Within DFT (LDA), W5Al (Cmmm) is found to have an electronic density of states near the Fermi level (within about 0.2 eV) of 0.815 states/eV per atom.

Within DFT-PBEsol, BaCaSr4In2O2 (I4/mmm) (+2.25% shear strain between [001] and [100]) is found to have an electronic density of states near the Fermi level (within about 0.2 eV) of 0.804 states/eV per atom, a strain energy of 1.473 meV per atom and a τ of 0.769 GPa.

Within DFT-PBEsol, Rh6Al2B (Fm-3m) is found to have an electronic density of states near the Fermi level (within about 0.2 eV) of 0.721 states/eV per atom, a Voigt–Reuss–Hill shear modulus of 107.9 GPa, an E_VRH of 281.5 GPa, an elastic stiffness constant C11 of 357.6 GPa, an elastic stiffness constant C12 of 181.8 GPa and an elastic stiffness constant C44 of 123.7 GPa.

Ti3Ir2Pt (P4/mmm) was studied in DFT-HSE06, where its electronic density of states near the Fermi level (within about 0.2 eV) equals 0.642 states/eV per atom, its Voigt–Reuss–Hill shear modulus equals 94.31 GPa, its E_VRH equals 250.2 GPa, its elastic stiffness constant C11 equals 409.7 GPa, its elastic stiffness constant C12 equals 154.8 GPa and its elastic stiffness constant C13 equals 161.6 GPa.

TiMoRu2 (Cmcm) was studied in HISS, where its electronic density of states near the Fermi level (within about 0.2 eV) equals 0.521 states/eV per atom.

MgCuIn (I4mm) was studied in DFT-PBEsol, where its electronic density of states near the Fermi level (within about 0.2 eV) equals 0.270 states/eV per atom, its polarization-averaged intraband plasma energy equals 7.340 eV, its ħω_p,ab equals 8.552 eV, its intraband plasma frequency ωp (E ∥ c) equals 3.918 eV, its orientationally averaged ρλ figure of merit equals 11.58 10⁻¹⁶ Ω m² and its (ρλ)_ab equals 8.749 10⁻¹⁶ Ω m².

Within r²SCAN+SOC, In3AsSb2 (P3m1) is found to have an electronic density of states near the Fermi level (within about 0.2 eV) of 0.023 states/eV per atom.

Within rev-vdW-DF2, HfTaIn4 (P4/mmm) (+2% equibiaxial strain in (001)) is found to have an electronic density of states near the Fermi level (within about 0.2 eV) of 0.534 states/eV per atom, a strain energy of 9.134 meV per atom and a mean biaxial stress (tension positive) of 2.996 GPa.

Sc4HfAg (P4/mmm) was studied in rev-vdW-DF2, where its electronic density of states near the Fermi level (within about 0.2 eV) equals 1.609 states/eV per atom.

Within DFT-PBEsol, Ca2N2F (C2/c) (-1% equibiaxial strain in (001)) is found to have an electronic density of states near the Fermi level (within about 0.2 eV) of 0.279 states/eV per atom, a strain energy of 1.152 meV per atom and a mean biaxial stress (tension positive) of -1.280 GPa.

LiNi (R-3m) (in the MgNi lattice) was studied in optB86b-vdW (remark: doubtful: the average over energy may be far from the value at the Fermi level itself, and can even change the other way), where its electronic density of states near the Fermi level (within about 0.2 eV) equals 1.110 states/eV per atom.

BaPtSb2 (P2/m) (on the lattice of BaPtAs2) was studied in DFT-r2SCAN, where its electronic density of states near the Fermi level (within about 0.2 eV) equals 0.144 states/eV per atom.

Mn3SnGe2 (P6/mmm) was studied in rSCAN, where its electronic density of states near the Fermi level (within about 0.2 eV) equals 0.399 states/eV per atom, its spin polarization near the Fermi level equals -25.79 % and its largest local spin magnetic moment μ_spin equals 2.430 μ_B.

Tl2SbBi (I-42d) was studied in DFT (LDA), where its electronic density of states near the Fermi level (within about 0.2 eV) equals 0.200 states/eV per atom.

Au2ZnAsS4 (I-42m) was studied in DFT-PBEsol, where its electronic density of states near the Fermi level (within about 0.2 eV) equals 0.399 states/eV per atom.

Within DFT (LDA), Ta2Sn (I4/mmm) is found to have an electronic density of states near the Fermi level (within about 0.2 eV) of 0.455 states/eV per atom and an average electron speed at the Fermi level of 4.916 10⁵ m/s.

TaNb2Mo5 (I4/mmm) was studied in DFT-PBEsol, where its electronic density of states near the Fermi level (within about 0.2 eV) equals 0.507 states/eV per atom, its Voigt–Reuss–Hill shear modulus equals 101.9 GPa, its E_VRH equals 268.8 GPa, its elastic stiffness constant C11 equals 436.4 GPa, its elastic stiffness constant C12 equals 150.9 GPa and its elastic stiffness constant C13 equals 151.5 GPa.

Co2NiGe2 (R3m) was studied in DFT-PBEsol, where its electronic density of states near the Fermi level (within about 0.2 eV) equals 0.500 states/eV per atom.

Within DFT-PBEsol, CaPt3Ga4 (P4/mmm) is found to have an electronic density of states near the Fermi level (within about 0.2 eV) of 0.426 states/eV per atom, a Voigt–Reuss–Hill shear modulus of 20.22 GPa, an E_VRH of 57.39 GPa, an elastic stiffness constant C11 of 128.4 GPa, an elastic stiffness constant C12 of 103.0 GPa and an elastic stiffness constant C13 of 113.5 GPa.

K3ZnF6 (P-1) was studied in r²SCAN+D3(BJ) (remark: doubtful: a missing or small moment may come from starting with too little spin, or none), where its electronic density of states near the Fermi level (within about 0.2 eV) equals 1.000 states/eV per atom.

Within rev-vdW-DF2, MgLu2N (P6_3/mmc) is found to have an electronic density of states near the Fermi level (within about 0.2 eV) of 0.930 states/eV per atom.

Within r²SCAN+SOC, LuAl (Pm-3m) (uniaxially strained by +0.8% along [001]) is found to have an electronic density of states near the Fermi level (within about 0.2 eV) of 0.368 states/eV per atom, an average electron speed at the Fermi level of 6.863 10⁵ m/s, a strain energy of 0.139 meV per atom and a σ (uniaxial, tension positive) of 0.246 GPa.

Within HSEsol, SrSn2 (I41/amd) is found to have an electronic density of states near the Fermi level (within about 0.2 eV) of 0.375 states/eV per atom.

TaNi5 (P-62m) was studied in BEEF-vdW, where its electronic density of states near the Fermi level (within about 0.2 eV) equals 0.826 states/eV per atom.